[GGA-PBEsol] HfTl₂Cl₄IBr [Cm]: G_Hill = 4.03 GPa, VRH Young's modulus = 10.97 GPa, highest Γ-point phonon frequency of the simulation cell = 314.8 cm-1, excess enthalpy over a mechanical mixture of C2/m Tl₂HfCl₄Br₂ and C2/m Tl₂HfCl₄I₂ = 1.776 meV atom⁻¹, ν_VRH = 0.359, polycrystalline longitudinal elastic wave velocity v_l = 1.791 km/s
[SevenNet-l3i5 (machine-learned potential)] KRhSe2 [R3m]: G_Hill = 23.38 GPa, VRH Young's modulus = 61.26 GPa, elastic constant C11 = 96.27 GPa, elastic constant C12 = 41.83 GPa, elastic constant C13 = 34.52 GPa, elastic constant C33 = 74.81 GPa
[r²SCAN] Sn₃PbTe₂Se₂ [Cmmm]: G_Hill = 29.07 GPa, VRH Young's modulus = 72.23 GPa, highest Γ-point phonon frequency of the simulation cell = 133.8 cm-1, ν_VRH = 0.242, polycrystalline longitudinal elastic wave velocity v_l = 3.591 km/s, polycrystalline transverse sound velocity = 2.094 km/s
[GGA-PBEsol] Zn₂CdS₂Te [Imm2]: G_Hill = 24.35 GPa, VRH Young's modulus = 64.53 GPa, ν_VRH = 0.325
[PET-OMat-S (machine-learned potential)] IrMnTiGe [F-43m]: G_Hill = 104.7 GPa, VRH Young's modulus = 269.2 GPa, elastic constant C11 = 357.7 GPa, elastic constant C12 = 135.4 GPa, elastic constant C44 = 100.6 GPa, ν_VRH = 0.286
[PET-OMat-S (machine-learned potential)] NiCu₅Se₈ [F-43m]: G_Hill = 15.05 GPa, VRH Young's modulus = 42.55 GPa, elastic constant C11 = 106.4 GPa, elastic constant C12 = 70.77 GPa, elastic constant C44 = 13.44 GPa, highest Γ-point phonon frequency of the simulation cell = 229.9 cm-1
[GGA-PBEsol] Ba₂STe [Pmmn]: G_Hill = 21.14 GPa, VRH Young's modulus = 53.44 GPa, ν_VRH = 0.264, polycrystalline longitudinal elastic wave velocity v_l = 3.662 km/s, polycrystalline transverse sound velocity = 2.074 km/s, elastic-constant Debye temperature T_D = 206.7 K
[SevenNet-0 (machine-learned potential)] InCo₂Ti₂ [P4/mbm]: G_Hill = 33.47 GPa, VRH Young's modulus = 92.59 GPa, elastic constant C11 = 186.5 GPa, elastic constant C12 = 94.54 GPa, elastic constant C13 = 114.9 GPa, elastic constant C33 = 164.9 GPa
[SevenNet-l3i5 (machine-learned potential)] Cd₂BaCs₂O₄ [C2/m]: G_Hill = 16.17 GPa, VRH Young's modulus = 41.98 GPa, ν_VRH = 0.298, polycrystalline longitudinal elastic wave velocity v_l = 3.250 km/s, polycrystalline transverse sound velocity = 1.744 km/s, elastic-constant Debye temperature T_D = 200.9 K
[HISS] ZnCaSrN₂ [I4mm]: G_Hill = 42.60 GPa, VRH Young's modulus = 108.9 GPa, elastic constant C11 = 146.2 GPa, elastic constant C12 = 29.72 GPa, elastic constant C13 = 47.44 GPa, elastic constant C33 = 215.0 GPa
[GGA-PBEsol] In₂Cd₂O₅ [R3m]: G_Hill = 26.66 GPa, VRH Young's modulus = 74.91 GPa, elastic constant C11 = 176.0 GPa, elastic constant C12 = 133.6 GPa, elastic constant C13 = 92.76 GPa, elastic constant C33 = 194.9 GPa
[EAM (force field)] Pt4Ni3Pd3Cu2 [I4/mmm]: G_Hill = 54.13 GPa, VRH Young's modulus = 147.6 GPa, highest Γ-point phonon frequency of the simulation cell = 240.0 cm-1, excess enthalpy over a mechanical mixture of P4/mmm Pt₂Pd₃Cu and P4/mmm Pt₂Ni₃Cu = 23.66 meV atom⁻¹, ν_VRH = 0.364, polycrystalline longitudinal elastic wave velocity v_l = 4.170 km/s
[PET-OMAD-S (machine-learned potential)] LaYRhCu [F-43m]: G_Hill = 19.47 GPa, VRH Young's modulus = 54.13 GPa, elastic constant C11 = 112.4 GPa, elastic constant C12 = 67.12 GPa, elastic constant C44 = 17.60 GPa, ν_VRH = 0.390
[PET-OMat-S (machine-learned potential)] CrV₃ [Immm]: G_Hill = 27.79 GPa, VRH Young's modulus = 79.43 GPa, ν_VRH = 0.429, polycrystalline longitudinal elastic wave velocity v_l = 5.834 km/s, polycrystalline transverse sound velocity = 2.054 km/s, elastic-constant Debye temperature T_D = 296.2 K
[MACE-MPA-0 (machine-learned potential)] InAl₄Cu₃Ni₂ [Cm]: G_Hill = 52.84 GPa, VRH Young's modulus = 137.9 GPa, highest Γ-point phonon frequency of the simulation cell = 332.5 cm-1, excess enthalpy over a mechanical mixture of Cm Ni₂Cu₃Al₅ and Cm Ni₂Cu₃In₅ = 54.24 meV atom⁻¹, ν_VRH = 0.305, polycrystalline longitudinal elastic wave velocity v_l = 5.532 km/s
[MACE-MPA-0 (machine-learned potential)] W₃Li₄Na₂O₁₂ [P-1]: G_Hill = 11.74 GPa, VRH Young's modulus = 31.78 GPa, highest Γ-point phonon frequency of the simulation cell = 887.2 cm-1, excess enthalpy over a mechanical mixture of R-3 Li₂WO₄ and R-3 Na₂WO₄ = 12.88 meV atom⁻¹, ν_VRH = 0.354, polycrystalline longitudinal elastic wave velocity v_l = 3.591 km/s
[SevenNet-l3i5 (machine-learned potential)] Co₇Fe₅ [P3m1]: G_Hill = 106.2 GPa, VRH Young's modulus = 275.5 GPa, elastic constant C11 = 355.0 GPa, elastic constant C12 = 146.1 GPa, elastic constant C13 = 144.7 GPa, elastic constant C33 = 470.8 GPa
[SevenNet-0 (machine-learned potential)] NbZrO₄ [I4₁md]: G_Hill = 59.52 GPa, VRH Young's modulus = 162.4 GPa, elastic constant C11 = 346.5 GPa, elastic constant C12 = 67.36 GPa, elastic constant C13 = 164.5 GPa, elastic constant C33 = 313.6 GPa
[Stillinger-Weber (force field)] HgZn₃SSeTe₂ [Fmm2]: G_Hill = 25.90 GPa, VRH Young's modulus = 68.86 GPa, highest Γ-point phonon frequency of the simulation cell = 412.4 cm-1, excess enthalpy over a mechanical mixture of P-4m2 Zn₄SSeTe₂ and P-4m2 Hg₄SSeTe₂ = 7.029 meV atom⁻¹, ν_VRH = 0.330, polycrystalline longitudinal elastic wave velocity v_l = 4.092 km/s
[PET-OMat-S (machine-learned potential)] In₂ZnSe₂S₂ [Cmm2]: G_Hill = 20.06 GPa, VRH Young's modulus = 51.01 GPa, highest Γ-point phonon frequency of the simulation cell = 294.9 cm-1, excess enthalpy over a mechanical mixture of P-42m ZnIn₂Se₄ and P-42m ZnIn₂S₄ = 2.203 meV atom⁻¹, ν_VRH = 0.271, polycrystalline longitudinal elastic wave velocity v_l = 3.719 km/s
[GGA-PBEsol] Sn₂Pb₂TeS₃ [P4/mmm]: G_Hill = 29.91 GPa, VRH Young's modulus = 76.31 GPa, elastic constant C11 = 143.6 GPa, elastic constant C12 = 12.87 GPa, elastic constant C13 = 13.02 GPa, elastic constant C33 = 145.0 GPa
[PET-OMat-S (machine-learned potential)] TiNi4P2 [P42/mnm]: G_Hill = 71.53 GPa, VRH Young's modulus = 190.9 GPa, elastic constant C11 = 267.6 GPa, elastic constant C12 = 140.4 GPa, elastic constant C13 = 163.3 GPa, elastic constant C33 = 262.8 GPa
[MACE-MPA-0 (machine-learned potential)] Sc6Zr3S2O [C2/m]: G_Hill = 29.18 GPa, VRH Young's modulus = 78.56 GPa, highest Γ-point phonon frequency of the simulation cell = 415.1 cm-1, excess enthalpy over a mechanical mixture of Cmmm Sc₂ZrO and Cmmm Sc₂ZrS = 29.68 meV atom⁻¹, ν_VRH = 0.346, polycrystalline longitudinal elastic wave velocity v_l = 5.409 km/s
[PET-OMat-S (machine-learned potential)] CuLa₃ [Pnma]: G_Hill = 10.53 GPa, VRH Young's modulus = 28.19 GPa, ν_VRH = 0.338
[PET-OMat-S (machine-learned potential)] BiCuTlCl₆ [C2]: G_Hill = 4.93 GPa, VRH Young's modulus = 12.97 GPa, ν_VRH = 0.315, polycrystalline longitudinal elastic wave velocity v_l = 2.138 km/s, polycrystalline transverse sound velocity = 1.112 km/s, elastic-constant Debye temperature T_D = 116.8 K
[PET-OMAD-S (machine-learned potential)] Al₅AuPtSr [Imm2]: G_Hill = 46.43 GPa, VRH Young's modulus = 117.6 GPa, ν_VRH = 0.267, polycrystalline longitudinal elastic wave velocity v_l = 4.661 km/s, polycrystalline transverse sound velocity = 2.629 km/s, elastic-constant Debye temperature T_D = 326.4 K
[PET-OMat-S (machine-learned potential)] CoIr₄ [R-3m]: G_Hill = 188.1 GPa, VRH Young's modulus = 465.4 GPa, elastic constant C11 = 587.4 GPa, elastic constant C12 = 168.6 GPa, elastic constant C13 = 141.7 GPa, elastic constant C33 = 578.4 GPa
[PET-MAD-S 1.6 (machine-learned potential)] Ga₃InN₂As₂ [R3m]: G_Hill = 35.62 GPa, VRH Young's modulus = 93.98 GPa, elastic constant C11 = 114.7 GPa, elastic constant C12 = 56.83 GPa, elastic constant C13 = 65.16 GPa, elastic constant C33 = 206.4 GPa
[PET-MAD-S 1.6 (machine-learned potential)] GaSc₃Y₂N₆ [C2/m]: G_Hill = 125.1 GPa, VRH Young's modulus = 300.3 GPa, ν_VRH = 0.200
[MACE-MPA-0 (machine-learned potential)] Ga₂Pt₂Ba [P4/nmm]: G_Hill = 16.24 GPa, VRH Young's modulus = 45.52 GPa, elastic constant C11 = 115.3 GPa, elastic constant C12 = 40.64 GPa, elastic constant C13 = 70.44 GPa, elastic constant C33 = 106.6 GPa
[SevenNet-l3i5 (machine-learned potential)] CsRbLa2O4 [P-6m2]: G_Hill = 27.09 GPa, VRH Young's modulus = 71.09 GPa, elastic constant C11 = 136.8 GPa, elastic constant C12 = 54.67 GPa, elastic constant C13 = 26.28 GPa, elastic constant C33 = 96.11 GPa
[PET-MAD-S 1.6 (machine-learned potential)] BiAg₂SbSe₄ [Imma]: G_Hill = 18.84 GPa, VRH Young's modulus = 51.07 GPa, ν_VRH = 0.355, polycrystalline longitudinal elastic wave velocity v_l = 3.386 km/s, polycrystalline transverse sound velocity = 1.604 km/s, elastic-constant Debye temperature T_D = 185.1 K